DFT results

| crystal | case | functional | remark | ΔEB(In 3d) with respect to the pristine-film In average [eV] |
|---|---|---|---|---|
| non-crystalline InGaZnO₄ | In atom (with a share of the trapped electrons; neighbours O at 2.17, 2.22 and 2.23 Å; nearest metal Zn at 2.58 Å; 1.42 Å from the defect) at an O vacancy holding one H (charge -1; as H on metal; the missing O was bonded to 1 In and 3 Zn; nearest metals In at 1.4 Å, Zn at 2.2 Å, Zn at 2.4 Å, Zn at 3.0 Å and In at 3.2 Å) | LAK ΔSCF on r2SCAN geometries | not checked against measurements; a learned potential made the glass; metals trap two of the electrons, and in HSE06 such forms are almost never as stable as charge +1; includes a lasting rearrangement of the glass; without the cell's charged background, about 0.2 eV higher per unit of positive charge | -0.32 |